DFT results

Task: estimate the DFT (r2SCAN) result for WMgZn2O6 (P21/c, monoclinic).
Answer: calculated energy band gap 3.07 eV